Simulation summary

BaCaAgF7 in P2_1/c, monoclinic by r2SCAN meta-GGA => electron density of states mass 15 m_e, effective density of conduction states at 300 K 1.5e+21 per cm³, distance to the next conduction band of its spin 0.00 eV, hole density of states mass 27 m_e, effective density of valence states at 300 K 3.5e+21 per cm³, distance to the next valence band of its spin 0.00 eV
CdPaCl6 in R-3 by r²SCAN+rVV10 => volume 27.2 Å³/atom
La8RhAl2 in Immm, orthorhombic by r2SCAN meta-GGA => states at the Fermi level per eV per atom of its element (La 5d) 0.99, states at the Fermi level per eV per atom of its element (La 4f) 0.13, states at the Fermi level per eV per atom of its element (Rh 4d) 0.35, states at the Fermi level per eV per atom of its element (Al 3p) 0.21
MnTi2Se4 in C2/m, monoclinic by r2SCAN meta-GGA => elastic constant (C46) 0.6 GPa
Ba3Mn2S7 in I4/mmm, tetragonal by HSE06 hybrid DFT => calculated band gap 0.00 eV
Ba2Ag3GaGe4 in P-4m2, tetragonal by r2SCAN meta-GGA => field gradient Vzz (Ba) -3.71 ×10²¹ V/m², field gradient's asymmetry (Ba) 0.99, quadrupole coupling size (Ba) 21.2 MHz, highest NQR line (Ba) 12.2 MHz, field gradient Vzz (Ga) -3.34 ×10²¹ V/m², field gradient's asymmetry (Ga) 0.00
N-Nb2O5 in C2/m by r2SCAN meta-GGA => density 4.46 g/cm³ [lab value: Nb2O5 (monoclinic): density = 4.6 g/cm³]
ScZrFeNi in P4mm, tetragonal by r2SCAN meta-GGA => magnetisation 0.14 T, spin polarisation at Fermi level 6 %
RbNaSc2Cl8 in R-3 by r2SCAN meta-GGA => r2SCAN gap without the coupling 5.00 eV
CaSnF6 in R-3, rhombohedral by r²SCAN with spin–orbit coupling => valence spin splitting 0.00 meV, valence spin splitting coefficient α 0.00 eV Å, conduction spin splitting 0.00 meV, conduction spin splitting coefficient α 0.00 eV Å
ZnPdF5 in C2/c, monoclinic by r2SCAN meta-GGA => distance to the next valence band of its spin 0.74 eV
AgGa2S4 in P-42m, tetragonal by r2SCAN meta-GGA => electrons per atom (filled shells, Ag 4d) 9.7, band centre from the Fermi level (filled shells, Ag 4d) -3.37 eV, electrons per atom (filled shells, Ga 4s) 0.9, band centre from the Fermi level (filled shells, Ga 4s) -7.75 eV, electrons per atom (filled shells, Ga 4p) 1.7, electrons per atom (filled shells, S 3p) 4.6
YNiIr2B2 in Cmmm, orthorhombic by r2SCAN meta-GGA => mean Bader basin volume (Y) 13.2 Å³, mean Bader basin volume (Ni) 11.1 Å³, mean Bader basin volume (Ir) 17.7 Å³, mean Bader basin volume (B) 7.8 Å³
Sc8AuGa2 in C2/m, monoclinic by r2SCAN meta-GGA => calculated band gap 0.00 eV
Eu2H2BrCl in P4mm, tetragonal by r²SCAN shifted to the HSE06 gap => calculated onset above band gap 0.07 eV, onset of direct absorption at 10 per μm 3.22 eV, direct absorption at 589 nm 0.00 per μm, efficiency of an ideal solar cell 0.5 μm thick by direct absorption 12.0 %
NiIr3O6 in P2/m, monoclinic by r²SCAN+U => elastic constant (C44) 53.4 GPa, elastic constant (C55) 74.0 GPa, elastic constant (C66) 67.0 GPa, elastic constant (C15) -9.2 GPa, elastic constant (C25) -24.7 GPa, elastic constant (C35) -6.0 GPa